{"compound": "zinc-blende ZnS", "system": "(Na_Zn + Na_Zn) complex, charge 0, atom: Na with 4 S at 2.60 to 2.73 Å, part of the defect", "method": "PBEsol ΔSCF on r2SCAN geometries", "remark": "such values missed their lab check, which had only other elements", "core-level Na 1s binding-energy shift (relative to Na on Zn's site at charge -1) [eV]": 1.34}